First-principles data

1. Co2AgCu2 (P3m1), Li on the Ag site (LiAg) (site 2 of 2), 16.7% Li-doped: DFT-PBEsol electronic density of states near the Fermi level (within about 0.4 eV) 0.724 states/eV per atom, degree of spin polarisation around EF -49.62 %, total magnetic moment per cell 18.93 μB, highest spin magnetic moment among all atomic sites 1.635 μB
2. La2Au4Ga3Al (C222), Ag on the Au site (AgAu) (site 2 of 3), substitution level 1/12: DFT-HSE06 energy of substitution 0.60 eV
3. ZrCoSi3 (Cmmm): DFT (LDA) electronic density of states near the Fermi level (within about 0.2 eV) 0.313 states/eV per atom
4. TaNi5 (100) (Cmmm), 9.0 Å thick film: DFT-PBEsol surface formation energy 2.79 J m-2
5. K3NbSe2Te2 (Fmm2): DFT-r2SCAN electron effective mass 1.03 m₀
6. Hf2Zn (I4/mmm): DFT-r2SCAN lattice parameter a 3.238 Å, c lattice constant 11.18 Å, volumetric mass density 11.97 g/cm3, mean nearest-neighbor separation 2.894 Å, minimum interatomic distance 2.894 Å [experimental value: a = 3.25, c = 11.21 Å (MoSi2 type)]
7. BaIrSbO6 (P312): DFT-r2SCAN highest spin magnetic moment among all atomic sites 0.979 μB
8. Hf2Au3, (110)-oriented slab, about 7 Å thick, with silver in place of the outermost gold: DFT-HSE06 (remark: doubtful) electronic density of states near the Fermi level (within about 0.2 eV) 0.700 states/eV per atom
9. C14 TaV2, neutral Ta vacancy (Vac_Ta), Ta-rich limit, 36-atom supercell: DFT-HSE06 (remark: doubtful: it includes the strain energy of another functional's geometry) energy of formation 7.11 eV
10. ZrFe4Si2 (P42/mnm), (001) surface, 9.2 Å film: DFT-r2SCAN net spin moment 1.43 Bohr magnetons per atom
11. Sc5ZrAu4 (P4/mmm): DFT (LDA) electronic density of states near the Fermi level (within about 0.4 eV) 1.009 states/eV per atom
12. Ag2ClBr (Fmm2): AM05 calculated lowest direct band-gap energy E_dir 1.621 eV